r2SCAN+rVV10 gives ferroelectric t-KNbO3(001) (P4mm) between (001)-oriented silver plates with no voltage across them (17 cation planes thick, ending in NbO2, fcc Ag strained to fit the film, started as one domain, polarity named as it started, planes counted from the interface that the polarization points away from) (remark: not checked against measurements; the film split into two opposed domains, so its polarization and field are only means) a DOS at the Fermi level in cation layer 13 of 0.74 per eV per cation, a DOS at the Fermi level in cation layer 14 of 0.0083 per eV per cation, a DOS at the Fermi level in cation layer 15 of 0.57 per eV per cation, a DOS at the Fermi level in cation layer 16 of 0.0076 per eV per cation and a DOS at the Fermi level in cation layer 17 of 0.57 per eV per cation.